DFT results

With GGA-PBEsol, we obtain for Ti2CSn MAX phase an E_f of -0.83 eV per atom.
Calculations on RuRhAl2 in P4/mmm (2 + 2 superlattice) with PET-OMAD-S (machine-learned potential) yield an E_f of -0.89 eV per atom.